| formula | space group | case | theory | remark | result |
|---|---|---|---|---|---|
| face-centered cubic lead | - | - | RPBE + Boltzmann transport | the lattice has imaginary phonons at 295 K in one or more functionals | phonon-limited resistivity at 295 K 15.8 μΩ cm; phonon-limited resistivity at 373 K 20.0 μΩ cm; phonon-limited resistivity at 673 K 36.2 μΩ cm |
| interstitial hydrogen in amorphous indium gallium zinc oxide (In:Ga:Zn = 2:1:1) | - | hydroxyl on Zn and In (O–metal distances 1.98 and 2.06 Å in that order), charge +1, closest O to H outside the hydroxyl at 1.73 Å | r²SCAN | a learned potential made the glass; this method's wavenumbers just missed their lab check | harmonic O-H stretch wavenumber 3277 cm-1; O-H bond length 0.985 Å; Bader charge of H 0.60 e |
| fourth transition state in the aqueous cleavage of the Si-N bond of SiF3-N(SiH3)2 (a cluster model of silicon nitride) by HF with H3PO4 | - | 3 further explicit waters, etchant at 1 mol/L, its parts already together, associative path; at this point: Si-N breaks | B3LYP-D4/C-PCM | - | Si-N distance (bond to the leaving group) 3.284 Å; magnitude of the imaginary frequency 42 cm-1 |
| alpha-aluminum fluoride | - | chromium at an interstitial site (Cr$_\text{i}$), dopant-favourable growth limit, μ_Cr − μ_Cr(elemental) = 0 eV | r2SCAN with HSE06 band edges | a lower state may be missing; the guest may have taken a host atom's site; not checked against measurements | formation energy with Fermi level at valence band top (charge -1) 16.04 eV; formation energy with Fermi level at valence band top (charge -2) 26.55 eV |
| gaseous InCl(OH)2⁻ | - | doublet, anion of: chlorodihydroxoindium | ωB97X-D3(BJ) | - | Hirshfeld charge on the In atom 0.28 e; Hirshfeld charge on the Cl atom -0.46 e; Hirshfeld charge on each hydroxo ligand -0.41 e; Hirshfeld spin population on the In atom 0.72; Hirshfeld spin population on the Cl atom 0.10; Hirshfeld spin population on each hydroxo ligand 0.08 |
| H⁺ fragment ion production via e⁻ + HfH$_{2}$ → HfH + H⁺ + 2e⁻ in the gas phase | - | - | PBE0-D3(BJ)//ωB97X-D3(BJ) | not checked against measurements | thermochemical threshold energy at 0 K 16.55 eV |
| the second transition state in the aqueous cleavage of the Si-O bond of SiF3-OSi(OH)3 (a cluster model of SiO2) by HF2⁻ | - | 3 further explicit waters, etchant at 1 mol/L, associative path; at this point: Si-F forms and H transfer | ωB97M-V/SMD//B3LYP-D4 | - | Si-O Wiberg bond order (bond to the leaving group) 0.63; intrinsic atomic orbital charge on the central Si 2.03 e; intrinsic atomic orbital charge on the leaving O -1.03 e; Si-F Wiberg bond order (forming bond) 0.09 |
| bare Mo(110) | - | reaction SiMe2(nOct)(NMe2) → SiMe2(nOct)* + NMe2* (SiMe2(nOct)(NMe2) = (dimethylamino)dimethyl(octyl)silane), 1.54 nm² cell | r2SCAN+rVV10 | crowded by its periodic images | Si-N distance at the transition state (a bond that the reaction breaks) 2.17 Å; lower bound on the transition state's imaginary frequency 93 cm-1 |
| wurtzite gallium nitride | P6$_{3}$mc | cobalt at an interstitial site (Co$_\text{i}$), charge +2, spin 3/2, about C3v symmetry, nucleus: Ga with 4 N at 1.84 to 2.09 Å and 1 Co at 2.33 Å, 2.33 Å from the atom with the most spin, mean of 3 alike | PBEsol on HSE06 geometries | the isotropic part lacks core polarization | isotropic ⁶⁹Ga hyperfine coupling a -18.5 MHz; axial ⁶⁹Ga hyperfine coupling b (A∥ = a + 2b) 0.97 MHz |
| non-crystalline In–Ga–Zn oxide with [In]:[Ga]:[Zn] = 2:1:2 | - | Ga atom (bonded to 5 O; 3.86 Å from the defect) at interstitial H (charge -1; as a hydroxyl; nearest metals Zn at 2.3 Å, In at 2.5 Å, Zn at 2.5 Å, In at 2.6 Å and Ga at 2.7 Å) | HSE06 on r2SCAN geometries | such values missed their lab check; a learned potential made the glass; it may ionize in a larger cell; metals trap two of the electrons, and in HSE06 such forms are almost never as stable as charge +1; includes a lasting rearrangement of the glass | quadrupole coupling C_Q of ⁷¹Ga -21.0 MHz |
| unimolecular gas-phase decomposition of Co(CO)(NO)(OH$_{2}$) to Co(CO)(OH$_{2}$) + NO | - | - | PBE0-D3(BJ)//ωB97X-D3(BJ) | not checked against measurements | bond dissociation energy at 0 K 1.83 eV |
| interstitial N at the Σ3 (111)[1-10] symmetric tilt grain boundary in fluorite NiSi2 | - | site of lowest segregation energy, one solute atom per 0.88 nm² | r²SCAN | - | shortest N-Si distance from the solute 1.66 Å; shortest N-Ni distance from the solute 2.14 Å; Bader charge of the N solute -2.08 e; Voronoi volume of the N solute 15.5 Å³ |